Calculated properties

compound; space group; system; method; result
Pb(OH)2; Fdd2; -; a fit to the RPA's screening (on r2SCAN's bands); range-separation parameter μ 1.25 Å⁻¹
CeFe2Si2; I4/mmm; -; r2SCAN meta-GGA; "density ρ 6.22 g/cm^3; E_hull (compound itself excluded from the hull) -29 meV per atom; crystal binding energy relative to isolated atoms 5.04 eV per atom; density of states at the Fermi energy 0.53 per eV per atom"
ThCs2F6; Fm-3m; -; HSE06 hybrid DFT; calculated band gap E_g 8.3 eV
Cr5MnO16; P-1; element: Li; r2SCAN+U; "avg. E_bind of interstitial Li 4.71 eV per atom; average lithium insertion voltage 4.71 V; volume expansion upon Li insertion -7.1 %; lithium atoms accommodated per host formula unit 1; energy above competing phases after full Li insertion 20 meV per atom"
CaGa2O7B2; R32; -; HSE06 hybrid DFT; magnetic moment 0.0 μB per atom
Sr2OI2; Ibam; -; G0W0 with spin-orbit coupling; calculated band gap E_g 5.1 eV
RbCsTe; Pnma; -; r2SCAN meta-GGA; average volume per atom 50 Å3/atom
FeRb2IO6; Fm-3m; -; r2SCAN+rVV10; formation energy -1.2 eV per atom